Calculated properties

Compound, Space group, Case, Method, Result, measured
Hf4ZrC2N3, I4mm, "(110)-oriented surface, 6.8 Å film", DFT (PBEsol), density of states N(E) averaged over approximately EF ± 0.2 eV 0.230 states/eV per atom, -
Na2MnTeO6, R3, "F replacing O (F(O)) (3-fold site), 1 in 24", DFT (PBEsol), substitution energy -0.46 eV, -
K5LiSb2, R-3m, "(10-10)-oriented surface, 8.6 Å film", SevenNet-0 (machine-learned potential), surface energy σ 0.17 J/m², -
Cd4HgS3Te2, Cm, -, Stillinger-Weber (force field), volume 28.1 A^3/atom, -
Ag4Sn2Se5, R-3m, "(10-11) surface, 7.2 Å film", HISS, computed band gap 0.00 eV, -
MAX-phase Ti2GaC, -, "Ir replacing Ga (Ir(Ga)), 1 in 8", r2SCAN meta-GGA, density of states N(E) averaged over approximately EF ± 0.4 eV 0.470 states/eV per atom, -
Mg3Au2Zn4, C2/m, "(010)-oriented surface, 6.4 Å film", HSE06 hybrid DFT, computed band gap 0.00 eV, -
Ta2N, P-31m, "Ba substituting for Ta, 1 in 18", r2SCAN meta-GGA, substitution energy 6.11 eV, -
WNiSi, -, "(001) film, about 10 Å thick (on the ordered crystal's own axes)", DFT-LDA, E_vac − EF 4.56 eV, -
RbKPtTe2, Imm2, "(100)-oriented surface, 10.0 Å film", r2SCAN meta-GGA, average nearest-neighbour interatomic distance 2.943 angstrom; film thickness measured between the outermost atomic centers 8.522 angstrom; shortest interatomic distance 2.524 angstrom, -
Ba5Hf4S13, I4/mmm, "Ca replacing Ba (Ca(Ba)) (site 2 of 3), 1 in 10", HSE06 hybrid DFT, computed largest gap near EF 1.395 eV; computed E_gap (HOMO-LUMO) 1.395 eV, -
AuInCr4S8, F-43m, "neutral Cr self-interstitial (Cr(i)), 28-atom cell", AM05, net μ_spin per cell 28.05 μ_B; maximum local spin moment 3.640 μ_B, -
MnAl, Pm-3m, -, r2SCAN meta-GGA, density of states N(E) averaged over approximately EF ± 0.4 eV 0.511 states/eV per atom; spin polarization ratio near the Fermi energy -38.34 %; maximum local spin moment 3.374 μ_B, "MnAl (τ, P4/mmm): ordered moment 1.94 μB (for Mn)"
Ni3AuC, Pm-3m, "neutral Ni on the Au site (Ni(Au)), 35-atom cell", DFT (PBEsol), density of states N(E) averaged over approximately EF ± 0.4 eV 0.957 states/eV per atom; spin polarization ratio near the Fermi energy -10.11 %; net μ_spin per cell 1.568 μ_B; maximum local spin moment 0.686 μ_B, -
LiBeAs, P63mc, -, PBEsol+D3(BJ), hole effective mass (harmonic mean over directions) 0.224 m0, -
Al5NAs4, Cm, "(010)-oriented surface, 7.7 Å film", HISS, computed band gap 2.25 eV, -